DFT results

| crystal | case | functional | remark | result |
|---|---|---|---|---|
| amorphous In-Ga-Zn-O (In:Ga:Zn = 2:1:3) | Ga atom (bonded to 4 O; 3.85 Å from the defect) at an O vacancy (charge 0; the missing O was bonded to 2 In and 1 Zn; nearest metals In at 2.0 Å, Zn at 2.3 Å, In at 2.6 Å, Zn at 2.6 Å and In at 3.0 Å) | LAK on r2SCAN geometries | such values missed their lab check; a learned potential made the glass; it may ionize in a larger cell | C_Q(⁷¹Ga) 17.9 MHz |
| a-InGaO (In:Ga = 1:2) | Ga atom (bonded to 4 O; 3.22 Å from the defect) at an O vacancy (charge +2; the missing O was bonded to 3 Ga; nearest metals Ga at 2.2 Å, Ga at 2.6 Å, Ga at 2.6 Å, Ga at 3.1 Å and Ga at 3.2 Å) | DFT-r2SCAN | such values missed their lab check; a learned potential made the glass; includes a lasting rearrangement of the glass | C_Q(⁷¹Ga) 21.5 MHz; η (EFG) 0.59 |
| a-InGaO (In:Ga = 1:5) | Ga atom (bonded to 5 O; 2.95 Å from the defect) at an O vacancy with two H 3.9 and 4.1 Å away (charge 0; as two H on metals; the missing O was bonded to 3 Ga; the metals nearest to the vacant site are Ga at 2.1 Å, Ga at 2.1 Å, Ga at 2.8 Å, Ga at 2.9 Å and Ga at 2.9 Å) | LAK on r2SCAN geometries | such values missed their lab check; a learned potential made the glass; includes a lasting rearrangement of the glass | C_Q(⁷¹Ga) 10.6 MHz |
| a-GaZnO (Ga:Zn = 5:1) | Ga atom (bonded to 4 O at 1.82 to 1.90 Å), quenched structure 8, no defects | HSE06 on r2SCAN geometries | such values missed their lab check; a learned potential made the glass | C_Q(⁷¹Ga) 9.1 MHz |
| amorphous In-Ga-Zn oxide (In:Ga:Zn = 2:3:1) | Ga atom (bonded to 4 O; 3.24 Å from the defect) at an O vacancy holding two H (charge +2; as one H on metal and a hydroxyl; the missing O was bonded to 1 In and 2 Ga; nearest metals Ga at 1.8 Å, In at 2.2 Å, Ga at 2.5 Å, Ga at 3.4 Å and Ga at 3.8 Å) | HSE06 on r2SCAN geometries | such values missed their lab check; a learned potential made the glass | C_Q(⁷¹Ga) 7.4 MHz |
| amorphous In-Ga-Zn-O (In:Ga:Zn = 1:4:1) | Ga atom (bonded to 4 O at 1.80 to 1.88 Å), quenched structure 6, no defects | HSE06 on r2SCAN geometries | such values missed their lab check; a learned potential made the glass | C_Q(⁷¹Ga) -18.4 MHz |
| Ga$_2$O$_3$ in the amorphous phase | Ga atom (bonded to 4 O; to 5 O without the defect; 3.45 Å from the defect) at interstitial H (charge -1; as a hydroxyl; nearest metals Ga at 2.4 Å, Ga at 2.5 Å, Ga at 2.8 Å, Ga at 3.0 Å and Ga at 3.0 Å) | DFT-r2SCAN | such values missed their lab check; a learned potential made the glass; metals trap two of the electrons; includes a lasting rearrangement of the glass | C_Q(⁷¹Ga) 21.8 MHz; η (EFG) 0.34 |
| amorphous In-Ga-Zn-O (In:Ga:Zn = 1:2:1) | Ga atom (bonded to 5 O; to 4 O without the defect; 2.51 Å from the defect) at interstitial H (charge +1; as a hydroxyl; nearest metals Ga at 2.5 Å, Ga at 2.5 Å, Zn at 2.9 Å, In at 3.0 Å and In at 4.0 Å) | LAK on r2SCAN geometries | such values missed their lab check; a learned potential made the glass; includes a lasting rearrangement of the glass; the sign means little, as η is near 1 | C_Q(⁷¹Ga) 20.4 MHz |
| InGaZnO$_4$ in the amorphous phase | Ga atom (with a share of the trapped electrons; neighbours O at 1.94, 1.95 and 1.97 Å; nearest metal Zn at 2.44 Å; 1.47 Å from the defect) at an O vacancy with one H 3.4 Å away (charge -1; as H on metal; the missing O was bonded to 3 In and 1 Ga; the metals nearest to the vacant site are Ga at 1.5 Å, Zn at 1.9 Å, Ga at 2.2 Å, Zn at 3.2 Å and Ga at 3.3 Å) | LAK on r2SCAN geometries | such values missed their lab check; a learned potential made the glass; metals trap two of the electrons, and in HSE06 such forms are almost never as stable as charge +1; the sign means little, as η is near 1 | C_Q(⁷¹Ga) 16.2 MHz; η (EFG) 0.95 |
| a-GaZnO (Ga:Zn = 2:1) | Ga atom (bonded to 4 O; 2.71 Å from the defect) at interstitial H (charge -1; as a hydroxyl; nearest metals Ga at 2.4 Å, Zn at 2.7 Å, Ga at 2.7 Å, Ga at 3.0 Å and Zn at 3.1 Å) | DFT-r2SCAN | such values missed their lab check; a learned potential made the glass; metals trap two of the electrons | C_Q(⁷¹Ga) 7.9 MHz; η (EFG) 0.38 |
| amorphous In-Ga-Zn-O (In:Ga:Zn = 3:2:1) | Ga atom (bonded to 4 O; 3.07 Å from the defect) at an O vacancy holding one H (charge +1; as H on metal; the missing O was bonded to 2 In and 1 Ga; nearest metals In at 1.9 Å, In at 2.1 Å, Ga at 2.7 Å, Ga at 3.1 Å and Ga at 3.4 Å) | LAK on r2SCAN geometries | such values missed their lab check; a learned potential made the glass | C_Q(⁷¹Ga) -21.4 MHz |
| amorphous Ga-Zn oxide (Ga:Zn = 1:1) | Ga atom (bonded to 4 O; 3.38 Å from the defect) at interstitial H (charge -1; as H on metal; nearest metals Ga at 1.6 Å, Zn at 2.1 Å, Ga at 2.9 Å, Zn at 3.0 Å and Zn at 3.3 Å) | LAK on r2SCAN geometries | such values missed their lab check; a learned potential made the glass; usually not the lowest form at this charge | C_Q(⁷¹Ga) 21.5 MHz |
| amorphous In-Ga-Zn-O (In:Ga:Zn = 1:3:2) | Ga atom (bonded to 4 O; 3.20 Å from the defect) (the higher in coupling of 2 such) at an O vacancy holding one H (charge +1; as H on metal; the missing O was bonded to 3 Ga; nearest metals Ga at 1.8 Å, Ga at 1.8 Å, Ga at 3.3 Å, Ga at 3.4 Å and Ga at 3.4 Å) | DFT-r2SCAN | such values missed their lab check; a learned potential made the glass; the sign means little, as η is near 1 | C_Q(⁷¹Ga) -17.6 MHz; η (EFG) 0.97 |
| a-GaZnO (Ga:Zn = 1:2) | Ga atom (bonded to 4 O; to 5 O without the defect; 1.90 Å from the defect) at an O vacancy (charge 0; the missing O was bonded to 2 Ga and 2 Zn; nearest metals Ga at 1.5 Å, Zn at 1.5 Å, Ga at 1.9 Å, Zn at 2.9 Å and Ga at 3.5 Å) | HSE06 on r2SCAN geometries | such values missed their lab check; a learned potential made the glass | C_Q(⁷¹Ga) -14.8 MHz |
| a-InGaO (In:Ga = 1:1) | Ga atom (neighbours O at 1.86, 1.88, 1.89, 1.97 and 1.98 Å; nearest metal Ga at 2.88 Å; 3.97 Å from the defect) at an O vacancy (charge +2; the missing O was bonded to 2 In and 1 Ga; nearest metals In at 2.1 Å, In at 2.7 Å, Ga at 3.0 Å, Ga at 3.0 Å and Ga at 3.2 Å) | HSE06 on r2SCAN geometries | such values missed their lab check; a learned potential made the glass; includes a lasting rearrangement of the glass | C_Q(⁷¹Ga) 11.6 MHz; η (EFG) 0.85 |
| amorphous In-Ga-Zn-O (In:Ga:Zn = 1:3:6) | Ga atom (bonded to 5 O; 3.61 Å from the defect) at an O vacancy holding two H (charge 0; as two H on metals; the missing O was bonded to 2 Ga and 1 Zn; nearest metals Ga at 1.8 Å, Ga at 1.9 Å, Zn at 2.5 Å, Ga at 2.6 Å and Zn at 3.2 Å) | HSE06 on r2SCAN geometries | such values missed their lab check; a learned potential made the glass | C_Q(⁷¹Ga) -16.6 MHz |
| a-InGaO (In:Ga = 3:1) | Ga atom (bonded to 5 O; to 6 O without the defect; 2.16 Å from the defect) at an O vacancy holding two H (charge 0; as two H on metals; the missing O was bonded to 3 In and 1 Ga; nearest metals In at 2.1 Å, Ga at 2.2 Å, In at 2.3 Å, In at 2.4 Å and In at 3.3 Å) | HSE06 on r2SCAN geometries | such values missed their lab check; a learned potential made the glass | C_Q(⁷¹Ga) -17.1 MHz |
| amorphous In-Ga-Zn-O (In:Ga:Zn = 5:1:6) | Ga atom (bonded to 4 O; 2.68 Å from the defect) at interstitial H (charge -1; as a hydroxyl; nearest metals In at 2.6 Å, In at 2.6 Å, In at 2.6 Å, Ga at 2.7 Å and Zn at 2.9 Å) | DFT-r2SCAN | such values missed their lab check; a learned potential made the glass; it may ionize in a larger cell; metals trap two of the electrons, and in HSE06 such forms are almost never as stable as charge +1; includes a lasting rearrangement of the glass | C_Q(⁷¹Ga) 20.3 MHz; η (EFG) 0.74 |